SrCa$_6$MgPd$_2$ [Fm-3m] / GGA-PBEsol / E$_{form}$: -0.24 eV per atom
UFe2B2 [I4/mmm] / r²SCAN / E$_{form}$: -0.22 eV per atom
Y$_2$GeTe$_7$ [Pm] / r2SCAN+D4 / magnetic moment per atom: 0.00 μB per atom
RbPN$_2$ [Fd-3m] / r²SCAN / E$_{form}$: -0.64 eV per atom
Sc$_3$Ni$_2$PtBi$_3$ [I-4m2] / r2SCAN+rVV10 / electron density-of-states effective mass: 3.29 mₑ / effective electron mass m$_n$* in the direction of lowest mass: 0.83 mₑ / heaviest principal electron mass: 2.54 mₑ / energy of the next band above the CBM at the same k-point, relative to the CBM: 0.35 eV / hole density-of-states effective mass: 0.82 mₑ / m$_h$* along the lightest direction: 0.35 mₑ
Bi$_4$Cd$_2$O$_7$I$_2$ [P2$_1$] / r2SCAN+D4 / average volume per atom: 20.6 A^3/atom
Cs2Te5 [Cmcm] / r2SCAN+rVV10 / average volume per atom: 41.7 A^3/atom
RbIn(CO$_3$)$_2$ [C2/c] / HSE / calculated smallest direct band-gap energy E$_g$,dir: 5.76 eV / mass per unit volume: 3.88 g/cm3
PbIn3F5 [R32] / optB86b-vdW / mass per unit volume: 6.73 g/cm3
LaBi$_3$O$_4$S$_2$ [Amm2] / r²SCAN / E$_{form}$: -1.64 eV per atom
aragonite-type LaBO$_3$ / r2SCAN+rVV10 / magnetic moment per atom: 0.00 μB per atom
RbAuF$_6$ [R-3] / r²SCAN / average volume per atom: 15.9 A^3/atom
CdGeSiO$_5$ [C2/c] / a calculation of effective masses (r2SCAN on HSE06's structure, without spin-orbit coupling) / m$_h$* along the lightest direction: 2.18 mₑ / highest hole effective mass in any crystal direction: 28.57 mₑ / splitting between the top two valence bands at the VBM: 0.31 eV / minimum energy separation to the next conduction band for states near the CBM: 3.02 eV / smallest separation ΔE$_{min}$ to the next band for near-edge hole states: 0.05 eV
β-CuI [P-3m1] / r2SCAN+D4 / magnetic moment per atom: 0.00 μB per atom
BaNb$_4$O$_6$ [P4/mmm] / r²SCAN / width of the photon-energy interval showing hyperbolic behaviour: 0.00 eV / C*$_{ab}$: 13 / L* value: 71 / a*: -2 / CIELAB b*: 12 / lowest plasma energy ħω_p over all polarisations: 2.93 eV
SbBr3 [Pnma] / r2SCAN+D3 / magnetic moment per atom: 0.00 μB per atom
CeSi$_5$ [Immm] / r²SCAN / mass per unit volume: 4.44 g/cm3 / energy relative to competing phases: 155 meV/atom / crystal binding energy relative to isolated atoms: 4.74 eV per atom / density of states at the Fermi energy: 0.54 per eV per atom
alpha-BiI [C2/m] / r2SCAN+rVV10 / highest hole effective mass in any crystal direction: 27.74 mₑ / splitting between the top two valence bands at the VBM: 0.11 eV / minimum energy separation to the next conduction band for states near the CBM: 0.03 eV / smallest separation ΔE$_{min}$ to the next band for near-edge hole states: 0.08 eV / mean effective mass m* of the heavier charge carrier: 0.70 mₑ
β-MgMoO$_4$ [C2/m] / r2SCAN+rVV10 / mass per unit volume: 3.86 g/cm3 / energy relative to competing phases: 18 meV/atom / crystal binding energy relative to isolated atoms: 5.71 eV per atom
TlPd3O4 [Fm-3m] / r²SCAN (remark: without LO-TO splitting) / highest optical phonon frequency at Γ: 607 cm-1
K$_2$AgAs$_3$Se$_6$ [P2$_1$/c] / HSE / calculated bandgap energy: 2.12 eV
β-BiKP2Se6 / r²SCAN / optical permittivity ε$_{opt}$: 7.42
Al(SCN)S [P-1] / r2SCAN+rVV10 / average volume per atom: 17.5 A^3/atom
KNa(IO$_3$)$_2$ [P2$_1$/c] / DD-r2SCANH with spin-orbit coupling / offset of the lowest direct gap above the band gap computed with DD-r²SCANH: 0.19 eV
CaUF$_6$ [Amm2] / r2SCAN+U / E$_{form}$: -4.05 eV per atom
KNaTl2Cl6 [R3] / a fit to the RPA's screening (on r2SCAN's bands) / inverse screening length: 1.22 Å⁻¹
NbBeB [P-6m2] / r²SCAN / mass per unit volume: 6.20 g/cm3 / energy relative to competing phases: -71 meV/atom / crystal binding energy relative to isolated atoms: 6.19 eV per atom / density of states at the Fermi energy: 0.08 per eV per atom
LiPt3Sn2 [P6/mmm] / r²SCAN / mass per unit volume: 11.58 g/cm3 / energy relative to competing phases: 123 meV/atom / crystal binding energy relative to isolated atoms: 4.72 eV per atom / density of states at the Fermi energy: 0.25 per eV per atom
Sr$_4$SnS$_5$ [I4/m] / HSE / calculated smallest direct band-gap energy E$_g$,dir: 2.27 eV
K2O2 [Cmce] / r2SCAN+rVV10 / mass per unit volume: 2.48 g/cm3 / energy relative to competing phases: -99 meV/atom / crystal binding energy relative to isolated atoms: 3.11 eV per atom [experiment: density = 2.4 g/cm³]
BaCd$_2$As$_2$ [I4/mmm] / r²SCAN / mass per unit volume: 6.39 g/cm3 / energy relative to competing phases: 65 meV/atom / crystal binding energy relative to isolated atoms: 2.73 eV per atom
Si$_2$B$_3$ON$_5$ [Cm] / r²SCAN / mass per unit volume: 2.23 g/cm3 / energy relative to competing phases: 74 meV/atom / crystal binding energy relative to isolated atoms: 6.48 eV per atom